DFT results

Crystal; Symmetry; Case; Method; Remark; Result; experimental value
ordered Mg0.5Cd0.25Zn0.25O; No. 123; neutral Mg vacancy (V_{Mg}) (site 2 of 2), pure-element reservoirs, 32-atom supercell; r2SCAN+rVV10; doubtful: it includes the strain energy of another functional's geometry; formation energy 7.59 eV; -
Zr2CoRuSi2; C2/m; -; DFT (LDA); doubtful: it includes the strain energy of another functional's geometry; energy of mixing from ZrCoSi and ZrRuSi in the Cmcm structure -9.821 meV/atom; -
BeAg2I4; No. 121; -; SevenNet-0 (machine-learned potential); -; bulk modulus 10 GPa; -
L12 Fe3Ga (311); -; film thickness 5.4 Å; DFT-PBEsol; -; net magnetic moment 1.81 μB per atom; -
CdGa4Bi4S; No. 160; -; PET-OMAD-S (machine-learned potential); -; "shear modulus (Hill average) 16.60 GPa; Young's modulus (Hill average) 44.05 GPa; elastic constant C11 68.53 GPa; elastic constant C12 31.37 GPa; elastic constant C13 26.13 GPa; elastic constant C33 76.35 GPa"; -
Ta6WC7 (001); No. 12; film thickness 13.9 Å; WC; doubtful: it includes the strain energy of another functional's geometry; surface energy 2.68 J/m²; -
Ag2Cu2In; R-3m; (10-11) surface, 5.0 Å film; r2SCAN+D3(BJ)-ATM; doubtful; work function 4.16 eV; -
PtPd5GeSi2; No. 38; -; DFT-PBEsol; -; density of states within about 0.4 eV of the Fermi level 0.217 states/eV per atom; -
V6AlSn; No. 200; Zn substituting for Al (Zn_{Al}), 1 out of 4; PET-OMat-S (machine-learned potential); -; substitution energy 0.88 eV; -
Ni5GaSe2; No. 139; nanosheet, number of layers: 2; rVV10; -; work function 4.87 eV; -
Au3Ag2; No. 83; neutral antisite Ag on the Au sublattice (Ag_{Au}) (next to 8 Ag and 4 Au), 30-atom supercell, Au-rich conditions; hybrid DFT (HSE06); doubtful: it includes the strain energy of another functional's geometry; formation energy 0.20 eV; -
LaAg8Zn4; I4/mmm; -; EV93; -; density of states within about 0.4 eV of the Fermi level 0.410 states/eV per atom; -
NbRhSb; F-43m; (110) surface, 10.9 Å film; DFT (LDA); -; net magnetic moment 0.00 μB per atom; -
Ba2WO3F4; No. 9; -; DSH; -; "calculated widest gap near the Fermi level 7.425 eV; calculated gap between filled and empty levels 7.425 eV"; -
MoFe2Al (110); No. 225; film thickness 10.2 Å; DFT (LDA); "not the ground state; doubtful"; work function 4.98 eV; -
ordered CdS0.25Se0.5Te0.25 (100); No. 121; film thickness 6.1 Å; DFT (r2SCAN); -; calculated band gap 2.55 eV; -
La2Pt3HfGe4; P-4m2; Al substituting for Pt (4-fold site), 8.33% Al; DFT (r2SCAN); -; "lattice constant a 4.345 Å; lattice constant c 10.79 Å; mean distance from the doped site to its 4 nearest neighbours 2.712 Å; change in volume per atom 0.550 %"; -
CdI2-type HfSe2; -; -; PBE0@PBE; -; calculated band gap 1.91 eV; band gap = 1.1 eV
CaMgIn; P-62m; (10-10) surface, 20.7 Å film; SG4; -; calculated band gap 0.00 eV; -
GeP; -; sheet; r2SCAN+D3(BJ)-ATM; -; ionization potential 6.01 eV; -
Tl2Pt2O7 pyrochlore; -; In substituting for Tl (In_{Tl}), 1 out of 8; hybrid DFT (HSE06); -; "calculated widest gap near the Fermi level 2.068 eV; calculated gap between filled and empty levels 2.068 eV"; -
ScRhPtIn (100); No. 119; film thickness 10.7 Å; hybrid DFT (HSE06); -; calculated band gap 0.00 eV; -
Mg2GaGe; P21/m; neutral Ga interstitial, 32-atom cell; hybrid DFT (HSE06); -; density of states within about 0.4 eV of the Fermi level 0.238 states/eV per atom; -
W4Pt4Ag3Au; I4mm; -; DFT-PBEsol; -; "density of states within about 0.4 eV of the Fermi level 0.417 states/eV per atom; energy of mixing from WPtAg and WPtAu in the P4/nmm structure -8.497 meV/atom"; -